Simulation summary

- bond-breaking step HCOOH* → HCOO* + hydrogen adatom on rhodium (111) with a preadsorbed CO density of 9.9 nm⁻², 1.01 nm² cell: harmonic transition-state theory on RPBE//rev-vdW-DF2 (remark: the barrier may be too high, as the path starts above the reactants' lowest state) 300 °C reverse rate constant per site at unit coverages, log10(k/s⁻¹) 9.5